DFT results

When Cs3H2F (Immm) is calculated with GGA-PBEsol, the hole mass (harmonic mean over directions) is 1.048 m_e, the shear modulus (Hill average) is 8.57 GPa, the Young's modulus (Hill average) is 21.32 GPa, the Poisson's ratio (Hill average) is 0.243 and the longitudinal speed of sound in a polycrystal is 2.505 km/s. We ran rVV10 on a 2D sheet of ordered Hf0.75Zr0.25S0.5Se1.5 (Pm) (2 layers) and found that its hole mass (harmonic mean over directions) is 0.198 m_e.